Computed values

## YZn8Ti7F48 [R-3]
r²SCAN results
remark: the magnetic order is undecided
largest site-resolved magnetic moment: 0.06 Bohr magnetons
magnetic polarization J: 0.01 T
magnitude of the spin polarization at the Fermi level: 98 %

## FeIr [P-6m2, hexagonal]
r²SCAN results
heat of formation: -0.09 eV per atom